Simulation summary

Formula  Symmetry  Case  Method  Remark  Result
Mg₃Rh₂PdIn₃  P6̄2m  -  LDA  -  N(E) within ~0.4 eV of E_F 0.448 states/eV per atom
Hf₃NiSi₃  C2/m  substitutional Fe impurity at the Ni site, 1/6 substitution  GGA-PBEsol  -  N(E) within ~0.4 eV of E_F 0.460 states/eV per atom
Al (aluminum)  I4/mmm  substitutional Pb, 1/36 substitution  SCAN  -  N(E) within ~0.4 eV of E_F 0.403 states/eV per atom
SrPdNiSb₂  P4/nmm  -  MS2  -  N(E) within ~0.4 eV of E_F 0.530 states/eV per atom
U2OsAl3  P63/mmc  -  rVV10  -  N(E) within ~0.4 eV of E_F 1.624 states/eV per atom; degree of spin polarisation around E_F 49.99 %; maximum spin magnetic moment on a single atom 2.082 μB
Mg₄Bi₃  I4̄3d  neutral antisite Mg on the Bi sublattice, supercell size: 28 atoms  LDA  -  N(E) within ~0.4 eV of E_F 0.353 states/eV per atom
Ru₄Zn₂GaGe  P4/mmm  neutral Ge-site vacancy, supercell size: 32 atoms  r²SCAN  -  N(E) within ~0.4 eV of E_F 1.095 states/eV per atom
Ba₂SrIn  P4mm  neutral Sr-site vacancy, supercell size: 32 atoms  HSE  -  N(E) within ~0.4 eV of E_F 0.990 states/eV per atom
Zr₂TiMo₃N₆  P312  substitutional S impurity at the N site, 1/18 substitution  r²SCAN  doubtful: the cells may differ in a second way, such as a distortion that only some of them made, so their differences needn't come from the stated change  N(E) within ~0.4 eV of E_F 0.319 states/eV per atom
GaAl₆P₃As₄  P1̄  neutral antisite Ga on the As sublattice (next to 4 Al and 2 Ga), supercell size: 28 atoms  HSE  -  N(E) within ~0.4 eV of E_F 0.235 states/eV per atom
Ti5GeSb2  C2/c  Si substituting for Ge, 1 in 4  LDA  -  N(E) within ~0.4 eV of E_F 0.911 states/eV per atom
La₂AgCu₄Ge₃  P4̄m2  neutral Ge-site vacancy (5-fold site), supercell size: 30 atoms  HSEsol  -  N(E) within ~0.4 eV of E_F 0.316 states/eV per atom
Nb10Si7  P-31m  -  LDA  -  N(E) within ~0.4 eV of E_F 0.509 states/eV per atom
CoAg  P-3m1  Ni substituting for Co (3-fold site), 25% Ni  LDA  -  N(E) within ~0.4 eV of E_F 1.093 states/eV per atom; degree of spin polarisation around E_F -69.30 %; total spin magnetic moment of the cell 5.637 μB; maximum spin magnetic moment on a single atom 1.685 μB
Sc₄Rh₂AuCu  R3̄m  substitutional Ni impurity at the Cu site, 1/4 substitution  GGA-PBEsol  -  N(E) within ~0.4 eV of E_F 0.631 states/eV per atom
cubic perovskite BaNbO₃  Pm3̄m  substitutional Ge impurity at the Nb site, doped with 7.14% germanium  HSE12s  -  N(E) within ~0.4 eV of E_F 0.207 states/eV per atom
TiS (titanium monosulfide)  P6̄m2  substitutional O impurity at the S site, 1/18 substitution  HISS  -  N(E) within ~0.4 eV of E_F 0.111 states/eV per atom
Y₂ScGa₂  P4/mbm  -  BEEF-vdW  -  N(E) within ~0.4 eV of E_F 1.062 states/eV per atom
HfTa₂SnSe₈  P2/m  -  rVV10  -  N(E) within ~0.4 eV of E_F 0.230 states/eV per atom
1T-TaS2  P-3m1  Zn substituting for Ta, 25% Zn  HSE12s  -  N(E) within ~0.4 eV of E_F 0.244 states/eV per atom
MgHf₄In₅  P4/mmm  neutral Hf-site vacancy (site 2 of 2), supercell size: 40 atoms  GGA-PBEsol  -  N(E) within ~0.4 eV of E_F 0.571 states/eV per atom
Ti₅Si₃ (pentatitanium trisilicide)  P6₃/mcm  substitutional Pt impurity at the Si site, 1/12 substitution  TM  -  N(E) within ~0.4 eV of E_F 0.769 states/eV per atom
D022 VAl3  I4/mmm  Zr substituting for Al (site 1 of 2), 1 in 27  r²SCAN  doubtful: the average over energy may be far from the value at the Fermi level itself, and can even change the other way  N(E) within ~0.4 eV of E_F 0.292 states/eV per atom
RhGe₄  P3₁21  -  WC  -  N(E) within ~0.4 eV of E_F 0.265 states/eV per atom
Mg₂LaZn₃  P6/mmm  substitutional Hg impurity at the Zn site, 1/18 substitution  r2SCAN+rVV10  -  N(E) within ~0.4 eV of E_F 0.404 states/eV per atom
Nb₄B₂SnGe  P6̄m2  neutral Ge-site vacancy, supercell size: 32 atoms  GGA-PBEsol  -  N(E) within ~0.4 eV of E_F 0.495 states/eV per atom
YScFe₂CGe₂  Cm  neutral Y self-interstitial, supercell size: 28 atoms  vdW-DF3-opt1  -  N(E) within ~0.4 eV of E_F 0.584 states/eV per atom
BiSb₂GaTe₆  Cm  neutral Te-site vacancy (site 4 of 6), supercell size: 30 atoms  HISS  doubtful: the average over energy may be far from the value at the Fermi level itself, and can even change the other way  N(E) within ~0.4 eV of E_F 0.242 states/eV per atom
U2Co2In  P4/mbm  Zn substituting for In, 25% Zn  r²SCAN  -  N(E) within ~0.4 eV of E_F 1.695 states/eV per atom
Sn₅Ge₂Si₃  Imm2  neutral Ge-site vacancy (site 2 of 2), supercell size: 30 atoms  r2SCAN+D3(BJ)-ATM  -  N(E) within ~0.4 eV of E_F 0.220 states/eV per atom
MnCo₂Al  Fm3̄m  substitutional Cu impurity at the Co site, doped with 25% copper  WC  -  N(E) within ~0.4 eV of E_F 0.590 states/eV per atom; degree of spin polarisation around E_F 25.84 %; total spin magnetic moment of the cell 8.491 μB; maximum spin magnetic moment on a single atom 2.811 μB
TiPt₂Al  P4/mmm  neutral Al-site vacancy, supercell size: 32 atoms  HSE  -  N(E) within ~0.4 eV of E_F 0.455 states/eV per atom